{"formula": "dissociation of adsorbed RuO into adsorbed Ru and O on Al-terminated RuAl(100)", "xc": "harmonic transition-state theory on RPBE//rev-vdW-DF2", "remark": "the program warned about an electronic state", "log10 of the forward rate constant in s⁻¹ (200 °C)": 7.5, "log10 of the forward rate constant in s⁻¹ (300 °C)": 8.5, "log10 of the forward rate constant in s⁻¹ (400 °C)": 9.2, "log10 of the backward rate constant in s⁻¹ (300 °C, per site at unit coverages)": 3.1}
{"formula": "3C-SiC (space group F-43m) with 1.56% of the Si atoms replaced by Bi (7.6×10²⁰ cm⁻³)", "case": "periodic neutral impurities, r2SCAN lattice of the undoped host, spin-orbit coupling neglected", "xc": "TASK on r²SCAN geometries", "remark": "the same calculation in HSE06 missed its lab check", "calculated change in the band gap on doping (between the host-like band edges) [eV]": -0.003}
{"formula": "interstitial O near the a-HfO2/a-InGaZnO4 interface", "case": "0.5 Å into the amorphous HfO2 from interface 1, bonded to 1 O + 1 Zn at charge +2, bonded to 1 Hf + 1 In + 1 Zn at charge -2", "xc": "hybrid DFT (HSE06)", "remark": "one site in one model; a broken-symmetry spin state; its depth differs with its charge", "net spin moment (charge state +2) [μB]": 0.00, "length of the O atom's shortest bond, to O (charge state +2) [Å]": 1.285, "intrinsic atomic orbital (IAO) charge of the O atom (charge state +2) [e]": -0.24, "largest Hirshfeld spin of one atom, on O (charge state +2) [μB]": 0.75}
{"formula": "MoCp adsorbed on Si-terminated Mo3Si(110)", "xc": "rev-vdW-DF2", "shortest bond from adsorbate Mo to surface Si [Å]": 2.54, "shortest bond from adsorbate Mo to surface Mo [Å]": 2.56, "longest Mo-C bond length within the adsorbate [Å]": 2.37, "longest C-C bond length within the adsorbate [Å]": 1.43}
{"formula": "freestanding (011)-oriented ZrO2 thin film 8 cation layers thick, cut from the ferroelectric orthorhombic Pca2_1 phase", "case": "polar axis [001], H2O-covered surfaces (2 H2O/38 Å² each)", "xc": "LDA on r²SCAN+rVV10 geometries", "remark": "not checked against measurements; it may have no barrier to the lower form; sensitive to the arrangement of H; only metastable", "vacuum level at the polarization's positive face minus that at its negative face [eV]": -1.92}
{"formula": "cyclo[CH(SiCl3)CHCHCHCH] adsorbed on Co/Si-terminated CoSi2(110)", "xc": "r²SCAN+rVV10//rev-vdW-DF2", "remark": "the same calculation in rev-vdW-DF2 missed its lab check", "adsorption energy (negative if bound) [eV]": -1.81, "formation energy (against HCl(g), SiH4(g), CH4(g) and H2(g)) [eV]": 2.27}
{"formula": "adsorbate-free TiN(100) paired with non-crystalline SiO2 bearing 4.1 OH per square nanometre", "case": "initial uptake of bis(cyclopentadienyl)ruthenium after the inhibitor bis(dimethylamino)dimethylsilane (100 Pa; a layer with a one-molecule gap in each cell wherever it stays), at 10 Pa precursor", "xc": "transition-state theory on r²SCAN+rVV10 (no better than guessing on published processes)", "remark": "this method missed its lab check on sticking probabilities; first steps on ideal surfaces, not a film's selectivity; one patch of a glass that a learned potential made; the slab has a lower form; this approach missed its lab check on selectivity; uptake on SiO2 may be too high; uptake on TiN(100) is rough", "log10 of the uptake rate on TiN(100) over that on SiO2 (150 °C)": 20.3, "log10 of the uptake rate on TiN(100) over that on SiO2 (250 °C)": 16.6}
{"formula": "a Ge dangling bond (backed by three Ge) near the interface of Al2O3 on Ge(001)", "case": "0.5 Å into the Ge from interface 2, the lower (001) face of Ge against Al2O3", "xc": "DFT (r2SCAN)", "remark": "one site in one model; shallow levels aren't counted", "stable charge across the gap of Ge [e]": -1}
{"formula": "amorphous InGaZnO4", "case": "Zn atom (bonded to 4 O at 1.93 to 2.01 Å), quenched sample no. 5, free of defects", "xc": "LAK on r²SCAN geometries", "remark": "such values missed their lab check; a learned potential made the glass", "quadrupole coupling C_Q of ⁶⁷Zn [MHz]": -8.4}
{"formula": "clean Ir(111)", "case": "Cl atom (bonded to Ti) of intact adsorbed TiCl4, adsorbed at a surface density of 0.98 × 10¹⁴ per cm²", "xc": "r²SCAN on r²SCAN+rVV10 geometries", "Bader charge of Cl (ground state) [e]": -0.55, "Bader charge of Cl (with the core hole, counting its charge) [e]": 0.04, "adsorbate's gain of Bader electrons with the core hole (which overstates the charge transfer)": 0.67}
{"formula": "Ni substituting for Al at the Σ3 (111)[1-10] symmetric tilt grain boundary in CsCl-type NiAl", "case": "one antisite atom per 0.57 nm²", "xc": "DFT (r2SCAN)", "remark": "not checked against measurements", "Rice-Wang change in the work of separation per antisite atom (negative if embrittling) (antisite atom at its most stable site on either fracture surface) [eV]": -0.16, "change in the work of separation per area (antisite atom at its most stable site on either fracture surface) [J/m²]": -0.05, "free-surface segregation energy from a substitutional site in bulk NiAl (negative if bound) (antisite atom at its most stable site on either fracture surface) [eV]": -0.24}
{"formula": "gas-phase ion-pair formation e⁻ + MoO2(acac) → MoO(acac)⁺ + O⁻ + e⁻", "case": "acac: acetylacetonato", "xc": "ωB97M-V//ωB97X-D3(BJ)", "remark": "not checked against measurements", "thermochemical threshold energy at 0 K [eV]": 11.37}
{"formula": "chlorine incorporated in place of oxygen in an amorphous oxide of In, Ga and Zn in the atomic ratio 1:2:1", "case": "O site with Ga–O = 1.86 Å and In–O = 2.06, 2.16 Å before defect formation, EF = E_CBM, chemical potentials from ½Cl2 and ½O2", "xc": "hybrid DFT (HSE06)", "remark": "a learned potential made the glass; not checked against measurements; one site in one model; may include the glass's own relaxation; the ion has left its site, so it's more like an interstitial near a neutral vacancy", "formation energy (charge -1) [eV]": 2.33}
{"formula": "C", "sg": "Fd-3m", "case": "interstitial Cl, charge -1, no free-carrier scattering, 1e20 defects/cm³", "xc": "PBEsol (partly with r²SCAN force constants) + T-matrix and Boltzmann transport", "remark": "the same calculation in r2SCAN missed its lab check on dopants that give free carriers; from a small supercell, whose images affect the defect strongly", "lattice thermal conductivity at 300 K (with only the defect's force-constant change, as if it had no mass) [W/(m K)]": 877}
{"formula": "amorphous Sc2O3", "case": "reaction Sc-O + H2O → Sc-OH + H-O of one molecule with one Sc-O bond, mean over 2 typical bonds", "xc": "PBE0-D3(BJ) on r²SCAN+rVV10 geometries", "remark": "barely checked against measurements; a learned potential made the glass; probably about 0.2 eV too low, to judge by coupled cluster on molecules; the search is unsure in glasses with a metal; many such bonds gave no path; the molecule may have easier ways to react; at some sites the attacked bond doesn't fully break; at some sites a higher saddle may lie on the way", "transition-state energy (relative to the free gas and the empty glass) [eV]": 1.59}
{"formula": "gaseous SiH(NHtBu)", "case": "name: (tert-butylamido)hydridosilicon", "xc": "binary-encounter-Bethe (BEB) theory on Hartree-Fock orbitals with an ωB97M-V threshold", "remark": "not checked against measurements", "peak total electron-impact ionization cross section [Å²]": 16.5, "electron energy at the peak of the ionization cross section [eV]": 70}